DFT results

| crystal | symmetry | case | theory | result |
|---|---|---|---|---|
| wurtzite AlN | P63mc | Mn on Al's site, charge +1, spin 3/2, about Cs symmetry, nucleus: Al with 4 N at 1.87 to 1.94 Å, 3.05 Å from the atom with the most spin, mean of 2 alike | HSE | quadrupole coupling eQVzz/h of ²⁷Al 5.88 MHz; field-gradient asymmetry η 0.27; net spin on the atom (in its Voronoi cell) 0.004 electrons; net s spin on the atom (in its PAW sphere) 0.001 electrons; net p spin on the atom (in its PAW sphere) 0.001 electrons; net d spin on the atom (in its PAW sphere) 0.001 electrons |
| α-Al2O3 | R-3c | Mo on Al's site, charge 0, spin 3/2, about C3 symmetry, nucleus: Al with 6 O at 1.84 to 2.02 Å, 2.7 Å from the atom with the most spin | r2SCAN on HSE06 geometries | quadrupole coupling eQVzz/h of ²⁷Al 3.54 MHz; net spin on the atom (in its Voronoi cell) 0.004 electrons |